Ti2Ru3 in I4/mmm, No. 139 / DFT (PBEsol) / bulk modulus: 244 GPa
ZrTa2Ga4 in I4/mmm / MACE-MPA-0 (machine-learned potential) / volume: 17.1 Å³/atom
RbInSnBr6 in P312, No. 149 / DFT (PBEsol) / volume: 38.3 Å³/atom
HgBe3S3Se in R3m, No. 160, -1% strain applied along the [11-20] axis / r2SCAN meta-GGA (remark: without LO-TO splitting) / highest zone-center phonon frequency: 647 cm-1
TaCu3 in P4/mmm, No. 123 / HSE06 hybrid DFT / formation energy: 0.46 eV/atom
Hf2TaVC4 in Cmmm / WC / density of states within about 0.2 eV of the Fermi level: 0.410 states/eV per atom
In2AlGaTe4 in I-42m / r2SCAN meta-GGA / density: 5.562 g/cm³ / mean distance to the nearest neighbour: 2.775 Å / lattice constant a: 8.802 Å / lattice constant c: 6.448 Å / mean distance from the Te site to its 2 nearest neighbours: 2.628 Å
In2BAlSb4 in Pm / r2SCAN meta-GGA (remark: without LO-TO splitting) / highest zone-center phonon frequency: 472 cm-1
Mg2Ge3S3Se2 in R-3m / DFT (PBEsol) (remark: doubtful) / static dielectric constant: 187.3
Pb3Si in Pmma, No. 51 / HSE06 hybrid DFT / lowest optical phonon at the zone centre (negative if imaginary): 10.12 cm⁻¹
PbCdSn2Te4 in Pmmm, No. 47 / mBEEF / formation energy: -0.30 eV/atom
In2Bi2S5 in P-3m1 / r2SCAN+D4 / volume: 24.5 Å³/atom